First-principles data

| compound | symmetry | case | method | remark | max. displacement of host atoms [angstrom] |
|---|---|---|---|---|---|
| W2MoN3 | R32 | neutral boron interstitial, supercell of 24 atoms | r²SCAN | - | 0.727 |
| Rh3Th | Pm-3m | neutral thorium self-interstitial, supercell of 32 atoms | r²SCAN | - | 0.605 |
| TiZrHf2O8 | Pmm2 | neutral copper interstitial, supercell of 24 atoms | PBE | - | 0.095 |
| Mo2SBr2 | Cmcm | neutral O interstitial, 30-atom cell | r²SCAN+D3(BJ) | - | 1.013 |
| B3 titanium(IV) carbide | - | neutral carbon self-interstitial, supercell of 54 atoms | PBEsol | - | 0.566 |
| β-trisilicon tetranitride | - | neutral nitrogen self-interstitial, supercell of 28 atoms | PBEsol | - | 0.229 |
| Ge5Si | Cm | neutral H interstitial, 30-atom cell | PBE | - | 0.496 |
| MoReS2Se2 | P1 | neutral Mo interstitial, 24-atom cell | PBE+D3(BJ) | doubtful: the cells may differ in a second way, such as a distortion that only some of them made, so their differences needn't come from the stated change | 1.081 |
| ZrHfSi2O8 | I-4m2 | neutral hydrogen interstitial, supercell of 36 atoms | PBE | - | 0.432 |
| ZrTe2 | P-3m1 | neutral Te interstitial, 27-atom cell | PBE+D3(BJ) | - | 0.305 |
| L12 FeNi3 | - | neutral hydrogen interstitial, supercell of 32 atoms | PBE | - | 0.030 |
| ordered Sb2Te2.5Se0.5 | P1 | neutral tellurium self-interstitial, supercell of 30 atoms | PBEsol | - | 1.415 |